Simulation summary

Crystal; System; Method; Remark; Hf 4f7/2 core-level binding energy (CLBE, from the surface's pre-adsorption vacuum level, aligned to one measured peak) [eV]
hydroxylated (-111) face of monoclinic-phase HfO2 bearing 2.3 terminal and 2.3 bridging OH groups per square nanometer; "surface Hf atom (bonded to 6 O, and to O of the adsorbate; 1.6 Å below the adsorbate-free surface's top heavy atom; one of 3 alike) beside intact adsorbed Mo(CO)6, adsorbed at an areal density of 0.76/nm²"; HSE06 ΔSCF on r2SCAN+rVV10 geometries; "its lab check passed, but had no case like this; its calibration, in a metal, may not carry over; a bond of the surface opens; less sure for a transition metal in a compound"; 21.41